Calculated properties

| Crystal | Case | Functional | Remark | kt2 (electromechanical coupling) [%] |
|---|---|---|---|---|
| Hf-doped wurtzite Al$_{0.75}$Sc$_{0.25}$N with Hf on 6.25% of cation sites and charge-compensating vacancies on 2.08% of cation sites | (0001) film at 0% biaxial strain, one quasi-random Al32Sc12Hf3N48 cell | DFT (LDA) | the same calculation in r2SCAN+rVV10 missed its lab check | 24.8 |
| wurtzite AlN with Ca on 16.7% of the cation sites and Si on 16.7% of the cation sites | (0001) film at -2% biaxial strain, one quasi-random Al32Ca8Si8N48 cell | DFT-PBEsol | the same calculation in r2SCAN+rVV10 missed its lab check; functionals disagree widely | 2.0 |
| Mg-Zr co-doped wurtzite AlN with 8.33% Mg and 8.33% Zr on the cation sites | (0001) film at +1% biaxial strain, one quasi-random Al40Mg4Zr4N48 cell | DFT (LDA) | the same calculation in r2SCAN+rVV10 missed its lab check | 16.9 |
| wurtzite ZnO with Be on 4.17% of the cation sites | stress-free, one quasi-random Zn46Be2O48 cell | DFT-r2SCAN | not checked against measurements | 7.4 |
| Zn-Sn co-doped wurtzite AlN with 4.17% Zn and 4.17% Sn on the cation sites | stress-free, one quasi-random Al44Zn2Sn2N48 cell | DFT-PBEsol | the same calculation in r2SCAN+rVV10 missed its lab check | 7.2 |
| wurtzite-type Ga$_{0.75}$Sc$_{0.25}$N with indium substituted on 4.17% of the cation sites | stress-free, one quasi-random Ga34Sc12In2N48 cell | DFT (LDA) | not checked against measurements | 7.6 |
| wurtzite AlN with Ca on 6.25% of the cation sites and compensating vacancies on 2.08% of the N sites | stress-free, one quasi-random Al45Ca3N47 cell | DFT-r2SCAN | the same calculation in r2SCAN+rVV10 missed its lab check | 14.7 |
| Ca-Hf co-doped wurtzite GaN with 8.33% Ca and 8.33% Hf on the cation sites | (0001) film at +2% biaxial strain, one quasi-random Ga40Ca4Hf4N48 cell | DFT-PBEsol | not checked against measurements | 6.9 |
| wurtzite AlN with Zn on 4.17% of the cation sites and Ge on 4.17% of the cation sites | stress-free, one quasi-random Al44Zn2Ge2N48 cell | DFT-PBEsol | the same calculation in r2SCAN+rVV10 missed its lab check | 6.7 |
| Sr-Ti co-doped wurtzite AlN with 8.33% Sr and 8.33% Ti on the cation sites | stress-free, one quasi-random Al40Sr4Ti4N48 cell | DFT-PBEsol | the same calculation in r2SCAN+rVV10 missed its lab check | 7.5 |
| wurtzite-type Al$_{0.67}$Sc$_{0.33}$N with gallium substituted on 8.33% of the cation sites | stress-free, one quasi-random Al28Sc16Ga4N48 cell | DFT-HSE06 | the same calculation in r2SCAN+rVV10 missed its lab check | 19.9 |
| wurtzite-type AlN with yttrium substituted on 33.3% of the cation sites | (0001) film at +3% biaxial strain, one quasi-random Al32Y16N48 cell | DFT-PBEsol | the same calculation in r2SCAN+rVV10 missed its lab check | 22.5 |
| wurtzite-type ZnO with beryllium substituted on 25% of the cation sites | (0001) film at +1% biaxial strain, one quasi-random Zn36Be12O48 cell | r2SCAN+rVV10 | not checked against measurements | 8.0 |
| wurtzite AlN with Ga on 66.7% of the cation sites | stress-free, one quasi-random Ga32Al16N48 cell | DFT-PBEsol | the same calculation in r2SCAN+rVV10 missed its lab check | 2.5 |
| Mg-Si co-doped wurtzite Al$_{0.67}$Sc$_{0.33}$N with 4.17% Mg and 4.17% Si on the cation sites | stress-free, one quasi-random Al28Sc16Si2Mg2N48 cell | DFT-PBEsol | the same calculation in r2SCAN+rVV10 missed its lab check | 23.6 |
| Ca-Hf co-doped wurtzite Al$_{0.75}$Sc$_{0.25}$N with 8.33% Ca and 8.33% Hf on the cation sites | stress-free, one quasi-random Al28Sc12Hf4Ca4N48 cell | DFT-HSE06 | the same calculation in r2SCAN+rVV10 missed its lab check | 22.8 |
| wurtzite GaN with Gd on 16.7% of the cation sites | (0001) film at +1% biaxial strain, one quasi-random Ga40Gd8N48 cell | DFT-r2SCAN | not checked against measurements | 5.3 |
| Ca-Zr co-doped wurtzite AlN with 8.33% Ca and 8.33% Zr on the cation sites | (0001) film at -3% biaxial strain, one quasi-random Al40Ca4Zr4N48 cell | r2SCAN+rVV10 | this method missed its lab check | 3.2 |
| wurtzite AlN with In on 33.3% of the cation sites | stress-free, one quasi-random Al32In16N48 cell | DFT (LDA) | the same calculation in r2SCAN+rVV10 missed its lab check | 5.5 |
| AlN (wurtzite), B content 8.33% of all cation sites, adjacent basal planes filled in turn by B | stress-free, Al44B4N48 cell | DFT (LDA) | the same calculation in r2SCAN+rVV10 missed its lab check | 7.6 |
| Mg-Hf co-doped wurtzite AlN with 16.7% Mg and 16.7% Hf on the cation sites | stress-free, one quasi-random Al32Mg8Hf8N48 cell | DFT-r2SCAN | the same calculation in r2SCAN+rVV10 missed its lab check | 17.4 |
| Mg-Ti co-doped wurtzite GaN with 4.17% Mg and 4.17% Ti on the cation sites | stress-free, one quasi-random Ga44Mg2Ti2N48 cell | DFT (LDA) | not checked against measurements | 2.0 |
| Be-Si co-doped wurtzite GaN with 8.33% Be and 8.33% Si on the cation sites | stress-free, one quasi-random Ga40Be4Si4N48 cell | r2SCAN+rVV10 | not checked against measurements | 1.1 |
| wurtzite AlN with B on 6.25% of the cation sites | stress-free, one quasi-random Al45B3N48 cell | r2SCAN+rVV10 | this method missed its lab check | 5.8 |
| Zn-Si co-doped wurtzite AlN with 16.7% Zn and 16.7% Si on the cation sites | (0001) film at 0% biaxial strain, one quasi-random Al32Zn8Si8N48 cell | DFT-r2SCAN | the same calculation in r2SCAN+rVV10 missed its lab check | 3.8 |
| Y-doped wurtzite Zn$_{0.67}$Mg$_{0.33}$O with Y on 12.5% of cation sites and charge-compensating vacancies on 6.25% of cation sites | stress-free, one quasi-random Zn23Mg16Y6O48 cell | DFT (LDA) | not checked against measurements | 14.1 |
| AlN (wurtzite), B content 25% of all cation sites, adjacent basal planes filled in turn by B | stress-free, Al36B12N48 cell | DFT-HSE06 | the same calculation in r2SCAN+rVV10 missed its lab check | 5.7 |
| wurtzite ZnO with Na on 4.17% of the cation sites and Y on 4.17% of the cation sites | stress-free, one quasi-random Zn44Na2Y2O48 cell | DFT-HSE06 | not checked against measurements | 10.8 |
| wurtzite-type AlN with lutetium substituted on 8.33% of the cation sites | (0001) film at +2% biaxial strain, one quasi-random Al44Lu4N48 cell | r2SCAN+rVV10 | this method missed its lab check | 15.0 |
| Be-Ti co-doped wurtzite AlN with 16.7% Be and 16.7% Ti on the cation sites | stress-free, one quasi-random Al32Be8Ti8N48 cell | r2SCAN+rVV10 | this method missed its lab check | 13.9 |
| wurtzite-type AlN with yttrium substituted on 8.33% of the cation sites | (0001) film at +1% biaxial strain, one quasi-random Al44Y4N48 cell | DFT-PBEsol | the same calculation in r2SCAN+rVV10 missed its lab check | 12.7 |
| Mg-Ti co-doped wurtzite GaN with 8.33% Mg and 8.33% Ti on the cation sites | (0001) film at +2% biaxial strain, one quasi-random Ga40Mg4Ti4N48 cell | DFT (LDA) | not checked against measurements | 5.5 |